Formula  Symmetry  Case  Theory  Result  lab value
cubic barium titanate  -  (001) biaxial strain, ε∥ = +2%, ε⊥ = 0  GW (G₀W₀@PBE)  calculated E_gap 2.80 eV  unstrained BaTiO3 (Pm-3m): band gap = 3.41 eV (thermal gap from high-temperature equilibrium conductivity (above 600 C), conductivity minimum vs PO2)
CaMgAsI  Pmm2  (001) biaxial strain, ε∥ = +1.5%, ε⊥ = 0  DFT-PBEsol  average nearest-neighbor distance ⟨dNN⟩ 2.749 Å; shortest I–X distance (X in the first shell) 3.106 Å; longest I–X distance (X = first-shell neighbor) 3.158 Å  -
Sn4ZrSe9Te  P3m1  -  PBE+D3(BJ)  cell volume per atom 25.7 Å3/atom  -
Zn3HgS2Se2  Pmm2  -  Stillinger-Weber (force field)  bulk modulus B 76 GPa  -
RuIrCo  P3m1  -  SevenNet-0 (machine-learned potential)  cell volume per atom 13.4 Å3/atom  -
thortveitite (Sc2Si2O7)  C2/m  +2% biaxial strain in the (001) plane  rigid-ion Morse (force field)  strain-induced change in total energy 6.377 meV/atom; ⟨σ∥⟩ (tension positive) 4.254 GPa  -
MgCdZn2S4 (magnesium cadmium zinc sulfide)  P3m1  -  DFT-r2SCAN  calculated direct band gap 2.034 eV  -
KBeSb (potassium beryllium antimonide)  P63/mmc  -  PET-MAD-S 1.6 (machine-learned potential)  lowest zone-center optical phonon frequency (negative if imaginary) 47.21 cm⁻¹  -
Pb4SSeTe2  C2/m  -  PET-OMat-S (machine-learned potential)  bulk modulus B 43 GPa  -
Ca2Si3C  R32  +1.2% uniaxial strain along [1-100]  DFT-PBE  strain averaged over the two transverse directions -0.380 %  -
B3 zinc oxide  -  -  SevenNet-0+D3(BJ) (machine-learned potential)  G_Hill 34.21 GPa; Hill-averaged Young's modulus 94.66 GPa; c11 155.4 GPa; c12 125.6 GPa; c44 59.12 GPa  ZnO (P63mc): shear modulus = 45.6 GPa (polycrystal, 298 K), Young's modulus = 120 GPa (303 K)
CoIr2Si6 (cobalt iridium silicide)  P-3m1  at the lattice parameters of CoNi2Si6  RPBE  calculated E_gap 0.00 eV  -